crystal, space group, system, method, remark, E_surf [J m⁻²]
(100)-oriented BaCuBiAs surface, #129, film 4.4 angstroms in thickness, HSE, doubtful: it includes the strain energy of another functional's geometry, 0.46